Computed values

Within HISS, an O vacancy with added F near the interface of amorphous ZrO2 on amorphous SiO2 (1.2 Å into the amorphous ZrO2 from interface 1) (remark: one site in one model; shallow levels aren't counted; includes a wider rearrangement of the stack; its depth differs with its charge) is found to have a stable charge across the gap of amorphous ZrO2 of 1 e.